formula & method & remark & forward barrier E$_{a}$,fwd, referenced to the adsorbed reactant [eV] & transition-state energy referenced to the vapor-phase reactant [eV] \\
\hline
surface reaction CH$_{4}$(a) → CH$_{3}$(a) + H(a) on the Si termination of TiSi(210) (unit cell axes b < c < a) & r²SCAN+rVV10//rev-vdW-DF2 & the same calculation in rev-vdW-DF2 missed its lab check & 1.20 & 0.91 \\